First-principles data

r²SCAN predicts that CaMgZn11 [C2/m] has an average Bader volume per Ca atom of 14.0 Å^3, an average Bader volume per Mg atom of 5.8 Å^3 and an average Bader volume per Zn atom of 17.0 Å^3.
r²SCAN predicts that V12PtAl3 [Pmmm] has an average Bader volume per V atom of 12.7 Å^3, an average Bader volume per Pt atom of 22.3 Å^3 and an average Bader volume per Al atom of 14.7 Å^3.
r²SCAN predicts that Hf2Co2Ir [P4/mbm] has an average Bader volume per Hf atom of 12.6 Å^3, an average Bader volume per Co atom of 14.1 Å^3 and an average Bader volume per Ir atom of 22.3 Å^3.
r2SCAN+rVV10 gives K2TlLaCl6 [P21/c] an average Bader volume per K atom of 22.0 Å^3, an average Bader volume per Tl atom of 32.2 Å^3, an average Bader volume per La atom of 20.6 Å^3 and an average Bader volume per Cl atom of 36.6 Å^3.
r²SCAN predicts that Y4AuGa3 [Pmm2] has an average Bader volume per Y atom of 17.5 Å^3, an average Bader volume per Au atom of 33.9 Å^3 and an average Bader volume per Ga atom of 29.4 Å^3.
r2SCAN+rVV10 gives KLiPbS2 [C2/m] an average Bader volume per K atom of 21.8 Å^3, an average Bader volume per Li atom of 3.4 Å^3, an average Bader volume per Pb atom of 32.8 Å^3 and an average Bader volume per S atom of 36.0 Å^3.
r²SCAN predicts that NiPt [Cmcm] has an average Bader volume per Ni atom of 10.0 Å^3 and an average Bader volume per Pt atom of 16.6 Å^3.
r²SCAN predicts that Ba2Pd5Ge3 [Ibam] has an average Bader volume per Ba atom of 24.4 Å^3, an average Bader volume per Pd atom of 21.5 Å^3 and an average Bader volume per Ge atom of 18.4 Å^3.
r2SCAN+rVV10 gives Cd2SnBr6 [C2/m] an average Bader volume per Cd atom of 17.1 Å^3, an average Bader volume per Sn atom of 23.2 Å^3 and an average Bader volume per Br atom of 36.0 Å^3.
r2SCAN+rVV10 gives La3MnS6 [Cmc21] an average Bader volume per La atom of 21.2 Å^3, an average Bader volume per Mn atom of 13.2 Å^3 and an average Bader volume per S atom of 30.4 Å^3.
r²SCAN predicts that Sc2Rh5Ge [Pbam] has an average Bader volume per Sc atom of 9.2 Å^3, an average Bader volume per Rh atom of 17.2 Å^3 and an average Bader volume per Ge atom of 13.6 Å^3.
r²SCAN gives SrAlSi5O2N7 [P1] an average Bader volume per Sr atom of 20.9 Å^3, an average Bader volume per Al atom of 3.6 Å^3, an average Bader volume per Si atom of 3.1 Å^3, an average Bader volume per O atom of 16.1 Å^3 and an average Bader volume per N atom of 17.6 Å^3.
r²SCAN gives pyrochlore lanthanum cerate an average Bader volume per La atom of 18.8 Å^3, an average Bader volume per Ce atom of 16.2 Å^3 and an average Bader volume per O atom of 15.0 Å^3.
r²SCAN gives Sr2NiPt4Ga3 [P-4m2] an average Bader volume per Sr atom of 17.3 Å^3, an average Bader volume per Ni atom of 14.0 Å^3, an average Bader volume per Pt atom of 24.5 Å^3 and an average Bader volume per Ga atom of 14.5 Å^3.
r2SCAN+U gives CrMoO4 [I41md] an average Bader volume per Cr atom of 7.6 Å^3, an average Bader volume per Mo atom of 9.6 Å^3 and an average Bader volume per O atom of 11.6 Å^3.
r²SCAN predicts that SrCa2Pd3Pt6 [R-3m] has an average Bader volume per Sr atom of 17.2 Å^3, an average Bader volume per Ca atom of 12.8 Å^3, an average Bader volume per Pd atom of 17.6 Å^3 and an average Bader volume per Pt atom of 21.1 Å^3.
r2SCAN+rVV10 predicts that CsYMgSe3 [P21/m] has an average Bader volume per Cs atom of 38.6 Å^3, an average Bader volume per Y atom of 15.4 Å^3, an average Bader volume per Mg atom of 6.3 Å^3 and an average Bader volume per Se atom of 41.9 Å^3.
r²SCAN gives ScNb5C5 [C2/m] an average Bader volume per Sc atom of 8.4 Å^3, an average Bader volume per Nb atom of 13.1 Å^3 and an average Bader volume per C atom of 12.2 Å^3.
r2SCAN+rVV10 predicts that CsSi3As3 [Pbam] has an average Bader volume per Cs atom of 37.7 Å^3, an average Bader volume per Si atom of 15.7 Å^3 and an average Bader volume per As atom of 35.5 Å^3.
r²SCAN predicts that Y2Fe3Al14 [P63/mmc] has an average Bader volume per Y atom of 15.9 Å^3, an average Bader volume per Fe atom of 29.5 Å^3 and an average Bader volume per Al atom of 12.6 Å^3.
r²SCAN predicts that Ta4AlP [P4/mcc] has an average Bader volume per Ta atom of 17.0 Å^3, an average Bader volume per Al atom of 14.0 Å^3 and an average Bader volume per P atom of 15.7 Å^3.
r²SCAN gives LaY2Co [Cmcm] an average Bader volume per La atom of 31.6 Å^3, an average Bader volume per Y atom of 25.1 Å^3 and an average Bader volume per Co atom of 29.3 Å^3.
r2SCAN+rVV10 predicts that C8H12ClCu [P-1] has an average Bader volume per Cu atom of 14.4 Å^3, an average Bader volume per C atom of 9.2 Å^3, an average Bader volume per H atom of 6.7 Å^3 and an average Bader volume per Cl atom of 30.6 Å^3.
r2SCAN+rVV10 predicts that Rb2PdVS4 [Fddd] has an average Bader volume per Rb atom of 27.8 Å^3, an average Bader volume per Pd atom of 20.4 Å^3, an average Bader volume per V atom of 9.7 Å^3 and an average Bader volume per S atom of 30.9 Å^3.